Q: What does MACE-MPA-0 (machine-learned potential) give for a neutral Te vacancy defect (Va_Te) (site 1 of 3) in Mo2V2S5Te3 (P3m1) (36-atom supercell, referenced to the pure elements) (remark: doubtful: it includes the strain energy of another functional's geometry)?
A: The ΔE_f is 1.36 eV.